When an O atom (bonded to 2 In and 2 Zn; 3.92 Å from the defect) at interstitial H (charge -1; as a hydroxyl; nearest metals Zn at 2.4 Å, Ga at 2.5 Å, Ga at 2.5 Å, In at 2.7 Å and Zn at 3.2 Å) in glassy InGaZnO4 is calculated with HSE06 on r2SCAN geometries (remark: such values missed their lab check; a learned potential made the glass; metals trap two of the electrons, and in HSE06 such forms are almost never as stable as charge +1; includes a lasting rearrangement of the glass), the oxygen-17 quadrupolar coupling C_Q is 1.65 MHz.